DFT results

Calculations on the band of the Si-O stretch of OH bonded to Si (mixed with the motion of the slab's own bonds; bend of OH bonded to Si; the higher in wavenumber of 2 such; one mode per cell) at the reacting site after the step O-H* + O-SiH3* → (O)2SiH2* + H2 (earlier: SiH3(NiPr2) binds at O-H and loses NiPr2 as HNiPr2) on amorphous SiO2 with 4.1 OH per nm² (1.5 nm² cell) with r²SCAN+rVV10 (remark: one small patch, and a learned potential made the glass; the product may have lower forms) yield a mean length of the bonds involved in the stretch of 1.609 Å, a Cartesian IFC between the bonded atoms in the bond direction of 29.6 eV/Å² and a relative contribution of the named vibration to the band of 38 %.